DFT results

We ran r²SCAN on ordered Hg₀.₂Cd₀.₈O in C2/m and found that its imaginary part of the interband dielectric function at 0.5 eV is 0.07, its imaginary part of the interband dielectric function at 0.75 eV is 0.08, its imaginary part of the interband dielectric function at 1 eV is 0.08, its imaginary part of the interband dielectric function at 1.25 eV is 0.11, its imaginary part of the interband dielectric function at 1.5 eV is 1.2 and its imaginary part of the interband dielectric function at 2 eV is 2.7.